Computed values

rhombohedral Ge4As2Te7(0001)/rhombohedral AlF3(01-12) stack / r2SCAN+rVV10 / work of separation per unit area: 0.22 J m⁻² / minimum atom–atom distance between film and substrate: 3.07 Å
Im-3m Na(110) on Ia-3 Gd2O3(110) / r2SCAN+rVV10 (remark: this method failed a lab check: work of separation) / work of separation per unit area: 0.71 J m⁻²
Im-3m W(110) on Pm-3m PrCd(110) / r2SCAN+rVV10 / work of separation per unit area: 3.00 J m⁻² / minimum atom–atom distance between film and substrate: 2.84 Å / contact potential difference Φ(W) − Φ(PrCd): 1.47 eV
Pmmn CuTe(001) on Pm-3m RbHgF3(100) / r2SCAN+rVV10 (remark: this method failed a lab check: work of separation) / work of separation per unit area: 0.47 J m⁻²
tetragonal Sn(110)/monoclinic Bi2In4S9(001) stack / r2SCAN+rVV10 (remark: this method failed a lab check: work of separation) / work of separation per unit area: 0.57 J m⁻²
hexagonal NbSi2(10-10)/tetragonal TiAl3(101) stack / r2SCAN+rVV10 / work of separation per unit area: 3.32 J m⁻² / minimum atom–atom distance between film and substrate: 2.43 Å / contact potential difference Φ(NbSi2) − Φ(TiAl3): -0.89 eV
monoclinic ScTaO4(110)/cubic PbS(110) stack / r2SCAN+rVV10 / work of separation per unit area: 0.52 J m⁻² / minimum atom–atom distance between film and substrate: 2.42 Å / interface dipole: 0.14 eV
AgMg(110) on Ta2B(101) (CuAl2 structure) / r2SCAN+rVV10 / interface separation energy: 2.82 J m⁻² / adhesion work (no more than twice the surface energy of the metal): 2.18 J m⁻² / wetting angle θ: 0 ° / vertical distance across the interface: 2.07 Å
tetragonal CuGaSe2(103)/tetragonal AgGaS2(103) stack, fit 2 / r2SCAN+rVV10 / work of separation per unit interface area: 1.57 J m⁻² / d_min across the interface: 2.29 Å / interface dipole: -0.63 eV
hexagonal Er(0001)/tetragonal Ca4P2O(001) stack / r2SCAN+rVV10 (remark: this method failed a lab check: work of separation) / work of separation per unit area: 1.12 J m⁻²
orthorhombic OsAs2(101)/cubic Ag3PO4(100) stack / r2SCAN+rVV10 / work of separation per unit area: 1.77 J m⁻² / minimum atom–atom distance between film and substrate: 2.00 Å / interface dipole: -0.01 eV
orthorhombic ZrSi2(021)/rhombohedral BiFeO3(11-20) stack / r2SCAN+rVV10 (remark: this method failed a lab check: work of separation) / work of separation per unit area: 2.33 J m⁻²
I-42d ZnSiAs2(110) on P-4m2 Ga2AsP(100) [zincblende (110)] / r2SCAN+rVV10 / work of separation per unit interface area: 1.90 J m⁻² / d_min across the interface: 2.29 Å / interface dipole: 0.03 eV
C2/c Cu6Sn5(100) on Fm-3m Au(110) / r2SCAN+rVV10 / work of separation per unit area: 2.28 J m⁻² / minimum atom–atom distance between film and substrate: 2.57 Å / contact potential difference Φ(Cu6Sn5) − Φ(Au): -0.47 eV
cubic ZnTe(110)/tetragonal InGaSb2(112) [zincblende (110)] stack / r2SCAN+rVV10 / work of separation per unit interface area: 0.98 J m⁻² / d_min across the interface: 2.61 Å / interface dipole: 0.13 eV
P213 RuSi(110) on F-43m Li2AgSb(110) / r2SCAN+rVV10 / work of separation per unit area: 1.99 J m⁻² / minimum atom–atom distance between film and substrate: 2.49 Å / interface dipole: 1.40 eV